DFT results

formula & case & theory & remark & ¹⁷O quadrupole coupling constant (C_Q) [MHz] & EFG tensor asymmetry \\
\hline
amorphous InGaZnO₄ (a-InGaZnO₄) & O atom (bonded to 2 Ga and 1 Zn; 2.96 Å from the defect) at an O vacancy holding one H (charge +1; as H on metal; the missing O was bonded to 1 In, 1 Ga and 2 Zn; nearest metals Ga at 1.9 Å, In at 2.3 Å, Zn at 2.6 Å, Zn at 3.1 Å and In at 3.6 Å) & r²SCAN & such values missed their lab check; a learned potential made the glass; includes a lasting rearrangement of the glass; the sign means little, as η is near 1 & 4.12 & 0.91 \\